DFT results

| Compound | Functional | Remark | Volumetric mass density [g/cm3] | Average number of nearest neighbors per atom | avg. bond length [Å] | Formation energy [eV/atom] |
|---|---|---|---|---|---|---|
| W72N23P5 glass | DFT (r2SCAN) | a learned potential made the glass | 16.09 | 10.3 | 2.704 | 0.126 |